CaMgMo6S8 (calcium magnesium molybdenum sulfide) (space group P1)
functional: r2SCAN+rVV10
shear modulus μ: 37 GPa
Young modulus: 95 GPa

orthorhombic Ta3N5
functional: r²SCAN
shear modulus μ: 109 GPa
Young modulus: 286 GPa

K8Na2In2OS7 (space group P1)
functional: r2SCAN+rVV10
shear modulus μ: 10 GPa
Young modulus: 26 GPa

Si3C5 (space group I-42m)
functional: r²SCAN
shear modulus μ: 236 GPa
Young modulus: 543 GPa